Calculated properties

silicon (100)-(2×1) with a single hydrogen on each dimer atom, etch step (*Si)SiI3 + I(g) → *Si• + SiI4(g) (I• breaking the last Si-Si back bond; once the site has reacted with 2 HI), surface area of 1.18 nm² per cell
functional: r2SCAN+rVV10
remark: not checked against measurements; other bonds change too; without the halogen atom's spin-orbit coupling
ΔE_ads before reaction (negative if bound): -0.60 eV
energy of reaction between the separated reactants and the separated products: -1.03 eV

InGaZnO4 (amorphous, quench rate = 270 K/ps), O atom (bonded to 2 Ga and 1 Zn; 3.87 Å from the defect) at an O vacancy (charge +2; the missing O was bonded to 1 In, 1 Ga and 2 Zn; nearest metals Ga at 2.2 Å, In at 2.4 Å, Zn at 2.7 Å, Zn at 2.9 Å and Ga at 3.3 Å)
functional: HSE06 on r2SCAN geometries
remark: such values missed their lab check; a learned potential made the glass
¹⁷O quadrupole coupling constant (C_Q): 4.58 MHz

α-cristobalite SiO2(101) with 4.9 single silanols per nm², Hf atom (in Cl2HHfO; bonded to O and 2 Cl, and to 2 O of the surface) of the adsorbed product of the step O-HfCl3* + H2O → O-HfCl2(OH)* + HCl (earlier: HfCl4 binds at O-H and loses Cl as HCl), coverage 0.61 per nm²
functional: r2SCAN ΔSCF on r2SCAN+rVV10 geometries
remark: not checked against measurements; the product may have lower forms; less sure for a transition metal in a compound
Hf 4f7/2 CLS relative to Hf coordinated to 4 Cl in an isolated HfCl4 molecule: -0.96 eV
initial-state contribution to the Hf 4f7/2 core-level shift relative to Hf bonded to 4 Cl in gas-phase HfCl4: -0.52 eV
core-hole screening part of the Hf 4f7/2 CLS relative to Hf coordinated to 4 Cl in an isolated HfCl4 molecule: -0.44 eV

splitting of surface-bound AlF into adsorbed aluminum and fluorine atoms on Ru(0001)
functional: rev-vdW-DF2
remark: this method puts whole depositions too far uphill
reaction energy with each species adsorbed separately: 1.63 eV

amorphous HfO2 with 6.7 OH per nm², reaction O-H* + HfCp(OMe)3 → O-Hf(C5H5)(OMe)2* + MeOH (HfCp(OMe)3 = (cyclopentadienyl)trimethoxohafnium) at a full inhibitor layer of bis(dimethylamino)dimethylsilane (bound by SiMe2(NMe2)2 + H* → SiC4H12N* + C2H7N; 1.7 per nm²), less one molecule per cell,, 1.19 nm² cell
functional: r2SCAN+rVV10
remark: one patch of a glass that a learned potential made
shortest reacting H–O bond distance in the transition-state structure, of 4: 0.97 Å
longest reacting H–O distance at the TS (of 4): 2.04 Å
shorter of the two Hf-O distances involved in the reaction at the transition state: 2.07 Å
longer of the two reacting Hf-O distances at the TS: 2.14 Å

Ge DB backed by three Ge atoms near the Ge(001)/HfO2 interface, interface 2 (lower Ge(001) face in contact with HfO2), 0.6 Å into the Ge
functional: TASK
remark: one site in one model; the same calculation in HSE06 failed its lab check on Si and SiC
U_eff (q = 0): 0.38 eV

bare TiN(100) surface, reaction Ru(EtCp)2 → C14H17Ru* + H* (by C-H scission, on the surface's metal atoms; Ru(EtCp)2 = bis(ethylcyclopentadienyl)ruthenium) at a full inhibitor layer of CF3COOH (bound by CF3COOH → C2O2F3* + ½ H2; 5.6 per nm²), 1.78 nm² surface unit cell, gas-phase pressure of 10 Pa
functional: transition-state theory on r2SCAN+rVV10
remark: not checked against measurements; from a constrained structure, not a true saddle; the final products' energy is unknown; with estimated vibrations
log₁₀ of the net reaction rate per surface site (s⁻¹) at 150 °C, side reactions ignored: -41.3
log₁₀ of the net reaction rate per surface site (s⁻¹) at 250 °C, side reactions ignored: -33.6
log₁₀ of the net reaction rate per surface site (s⁻¹) at 350 °C, side reactions ignored: -28.3

Mo-Mo contact between bcc (110) faces with interfacial Cl at 7.1 at/nm², stack given from the bottom upwards, close-packed rows aligned
functional: PBEsol
remark: the same calculation in r2SCAN missed its lab check; an idealized interface
smallest work of separation among the possible fracture planes: 1.81 J/m2

alpha-aluminum oxide, interstitial carbon atom, charge 0, C1 symmetry, local vibrational mode: the highest of 2, mainly a stretch of O-C
functional: r2SCAN
remark: its lab check passed, but had no case like this
¹²C→¹³C isotope shift of the harmonic frequency for the defect's C atom: -29.3 cm-1
change in harmonic vibrational frequency on ¹⁸O labelling of one ¹⁶O lying 1.31 Å from the C of the defect: -34.1 cm-1

coherently strained Ru on TiN(111) with a full O monolayer where the next N layer would sit
functional: RPBE
remark: the same calculation in r2SCAN+rVV10 missed its lab check on wetting; an idealized termination
ΔE per atom for adding monolayer 1 from unstrained bulk metal (< 0 for wetting): 2.65 eV
energy cost per atom of growing monolayer 2 from strain-free bulk metal: -0.27 eV
energy cost per atom of growing monolayer 3 from strain-free bulk metal: 0.23 eV
change in surface energy on adding the first monolayer, relative to the bulk metal: 5.50 J/m2
energy released per atom on forming the first monolayer from free gas-phase atoms (positive if exothermic): 3.33 eV

non-crystalline Si3N4 with 4.3 surface NH2 and 4.3 surface NH per square nanometer, reaction [CH2O3S]H* + RuO4 → [CH2O3S]ORuO2(OH)* at a full inhibitor layer of methanesulfonic acid (bound by MeSO3H + NH2* → CH3SO3* + NH3; 3.4 per nm²), A = 1.16 nm² per cell
functional: HSE06-D3(BJ)//r2SCAN+rVV10
remark: not checked against measurements; an unconfirmed saddle; its edge-sharing tetrahedra may be unusually reactive; one patch of a glass that a learned potential made; the slab has a lower form
TS energy relative to separated reactants: 1.07 eV
Ea from the adsorbed state: 1.67 eV